{"formula": "NaSr2Au4", "sg": "R-3m", "xc": "DFT (r2SCAN)", "remark": "with spin-orbit coupling", "decomposition energy (negative if stable) [meV per atom]": 42}
{"formula": "Li6CuIn12", "sg": "R-3, No. 148", "xc": "r²SCAN+rVV10", "modulus of rigidity (G) [GPa]": 10, "Young's modulus [GPa]": 29}
{"formula": "Sc2CO", "sg": "R-3m, No. 166", "xc": "r²SCAN+rVV10", "modulus of rigidity (G) [GPa]": 131, "Young's modulus [GPa]": 315}
{"formula": "RbSO2F", "sg": "P21/m", "xc": "rev-vdW-DF2", "enthalpy of formation [eV atom⁻¹]": -1.89}
{"formula": "TiMoAs2", "sg": "Pmc2_1, No. 26", "xc": "r²SCAN, with independent particles", "k (film, λ = 365 nm)": 2.28, "thin-film refractive index (n) at λ = 365 nm": 3.12}
{"formula": "Ba2BiInS5(010)", "sg": "Cmc2_1, No. 36", "xc": "r²SCAN+rVV10", "specific surface energy [J m-2]": 0.61}
{"formula": "Sc3AlO", "sg": "Pm-3m, No. 221", "xc": "DFT (r2SCAN)", "difference in reflectivity between polarization directions at a wavelength of 633 nm [points]": 0, "CIELAB a* − b*": -6.2}
{"formula": "Hf2Sb3Te", "sg": "Cm", "xc": "r²SCAN+rVV10", "mass density [g/cm³]": 9.58, "decomposition energy (negative if stable) [meV per atom]": 26, "cohesive energy (E_coh) [eV atom⁻¹]": 4.65, "density of states at the Fermi level [per eV per atom]": 0.38}